{"formula": "La2Rh4InSn3", "sg": "P-4m2", "case": "neutral Rh interstitial, 30-atom cell, from the pure elements", "xc": "HSE06", "remark": "doubtful: it includes the strain energy of another functional's geometry", "energy of formation [eV]": 0.24}
{"formula": "MgLa2", "sg": "Cmcm", "case": "(001) surface, 8.6 Å film", "xc": "SCAN+rVV10", "remark": "doubtful: it includes the strain energy of another functional's geometry", "surface formation energy [J/m^2]": 0.91}
{"formula": "rubidium indium phosphide RbInP", "sg": "#12", "case": "V_P[0] defect, simulation box of 36 atoms", "xc": "PBEsol", "calculated largest energy gap near the Fermi level [eV]": 0.397, "calculated highest occupied to lowest unoccupied eigenvalue gap [eV]": 0.000}
{"formula": "MnCu3Te4", "sg": "P-43m", "xc": "r2SCAN", "magnetization M [μB/atom]": 0.35}
{"formula": "Mg3Y3Hg3TlIn2", "sg": "Imm2", "xc": "r2SCAN", "DOS within ~0.4 eV of EF [states/eV per atom]": 0.307, "mixing enthalpy with respect to F4̄3m MgYHgTl and F4̄3m MgYHgIn [meV atom⁻¹]": -0.278}
{"formula": "Ge₅Si₂Sn", "sg": "#6", "case": "Si_Sn[0] defect, relative to the pure elements, supercell of 32 atoms", "xc": "HSE06", "remark": "doubtful: it includes the strain energy of another functional's geometry", "energy of formation [eV]": -0.37}
{"formula": "As₅Ca₈S", "sg": "#82", "case": "Sn_As defect (site 2 of 2), substituted fraction x = 1/10", "xc": "HSE06", "DOS within ~0.4 eV of EF [states/eV per atom]": 0.100}
{"formula": "HfTiN2", "sg": "P63/mmc", "xc": "r2SCAN", "a [angstrom]": 3.094, "c-axis lattice parameter [angstrom]": 10.31}
{"formula": "GaAl3P3As", "sg": "P3m1", "case": "(11-20) surface, 5.8 Å film", "xc": "HSE06", "average distance from each atom to its closest neighbor [angstrom]": 2.343, "film thickness (nucleus to nucleus) [angstrom]": 4.458, "minimum interatomic distance [angstrom]": 2.300}
{"formula": "In₂STe₂", "sg": "#43", "case": "V_Te[0] defect, relative to the pure elements, supercell of 30 atoms", "xc": "HSE06", "energy of formation [eV]": 1.48}
{"formula": "(100)-oriented scandium nickel borocarbide surface", "sg": "#139", "case": "t_film = 10.0 Å", "xc": "LDA", "work function φ [eV]": 4.73}
{"formula": "(001)-oriented iron difluoride surface", "sg": "#60", "case": "t_film = 9.8 Å", "xc": "PBEsol", "remark": "not the ground state", "valence band maximum below the vacuum level [eV]": 5.10}
{"formula": "HfTaWSn intermetallic", "sg": "#6", "xc": "PBEsol", "DOS within ~0.4 eV of EF [states/eV per atom]": 0.605, "mixing enthalpy with respect to P21/m HfW₂Sn and P21/m HfTa₂Sn [meV atom⁻¹]": -37.67}
{"formula": "AlIn₃N₂P₂", "sg": "#38", "case": "V_Al[0] defect, relative to the pure elements, supercell of 32 atoms", "xc": "HSE06", "remark": "doubtful: it includes the strain energy of another functional's geometry", "energy of formation [eV]": 4.16}
{"formula": "C₃N₄Zr₈", "sg": "#12", "case": "V_Zr[0] defect (next to 3 C and 3 N), simulation box of 30 atoms", "xc": "PBEsol", "DOS within ~0.4 eV of EF [states/eV per atom]": 0.308}
{"formula": "As₃Ga₄In₆P₅Sb₂", "sg": "#8", "xc": "LDA", "remark": "doubtful: it includes the strain energy of another functional's geometry", "enthalpy of formation [eV atom⁻¹]": -0.16}